Calculations on LaNi4Au8 [I4/mmm] with r²SCAN (remark: the magnetic order is undecided) yield a largest atomic moment of 0.55 μB, a magnetisation of 0.00 T, a size of the spin polarisation at Fermi level of 0.00 % and a lead of parallel spins over the best other order of -2 meV per magnetic atom.
Calculations on Rb2GeS3 [C2/m] with HSE yield a calculated band gap of 3.41 eV.
Calculations on ScPdSn [P-62c] with r²SCAN yield a calculated band gap of 0.00 eV.
Calculations on Ti5NbMn4 [P4/mmm] with r2SCAN, from the optical spectrum yield a plasma energy of the free electrons of 4.30 eV.
When Ba2TiO4 (P21/c) is measured, the density is 5.3 g/cm³ (pycnometric). Calculations on monoclinic dibarium titanate with r²SCAN yield a density of 5.16 g/cm³, an energy above competing phases of -22 meV/atom and a cohesive energy of 6.15 eV/atom.
With HSE, we obtain for Li5YS4 [P2/m] a calculated band gap of 3.48 eV.
With r²SCAN, we obtain for the ScTiO(10-13) surface [P-3m1] a work function of 3.29 eV.
Calculations on La3MoO6 [R-3] with Meep, on r2SCAN+U with the gap of HSE06 yield a wire-grid extinction ratio at 248 nm of 5.6 dB and a wire-grid transmittance at 248 nm of 82 %.